DFT results

When Fe2MnNi3 [C2/m, monoclinic] is calculated with MEAM (force field), the lowest optical phonon at the zone centre (negative if imaginary) is 116.7 cm⁻¹.
We ran DFT-PBE on N2NbOSc [Cmmm, orthorhombic] and found that its lowest optical phonon at the zone centre (negative if imaginary) is 72.83 cm⁻¹, its mean electronic relative permittivity is 6.526 and its long-wavelength refractive index (mean over directions) is 2.554.
When Cd5S3Se2 [R3m, rhombohedral] (under biaxial strain of +1% in the (0001) plane) is calculated with DFT-PBEsol, the lowest optical phonon at the zone centre (negative if imaginary) is 25.49 cm⁻¹.
We ran SevenNet-l3i5 (machine-learned potential) on GeC3O8 [C2] and found that its lowest optical phonon at the zone centre (negative if imaginary) is 106.9 cm⁻¹.
We ran EAM (force field) on Cu3Au-type Au3Pd (-1.5% strain applied along the [001] axis) and found that its lowest optical phonon at the zone centre (negative if imaginary) is 82.38 cm⁻¹.
When CaClPSr [Pmmm, orthorhombic] (in the SrCaPBr lattice) is calculated with PET-MAD-S 1.6 (machine-learned potential), the lowest optical phonon at the zone centre (negative if imaginary) is 60.06 cm⁻¹.
We ran r²SCAN+SOC on Al4N3P [P-43m, cubic] and found that its lowest optical phonon at the zone centre (negative if imaginary) is 254.6 cm⁻¹.
We ran DFT-PBEsol on As4CZr4 [I4/mmm, tetragonal] and found that its lowest optical phonon at the zone centre (negative if imaginary) is -70.19 cm⁻¹.
We ran RPBE on F4MgZn [Cmmm, orthorhombic] and found that its lowest optical phonon at the zone centre (negative if imaginary) is 70.50 cm⁻¹.
We ran DFT-PBE on zinc-blende GaSb [F-43m] (+1% uniaxial strain along [110]) and found that its lowest optical phonon at the zone centre (negative if imaginary) is 207.4 cm⁻¹.
We ran PBE+D3(BJ)-ATM on LiS2Sc [R-3m, rhombohedral] (under biaxial strain of -1% in the (0001) plane) and found that its lowest optical phonon at the zone centre (negative if imaginary) is 203.4 cm⁻¹.
When 1T-SnSe2 [P-3m1] (+2% biaxial strain in the (0001) plane, other dimensions held) is calculated with PBEsol+D3(BJ), the lowest optical phonon at the zone centre (negative if imaginary) is 130.7 cm⁻¹.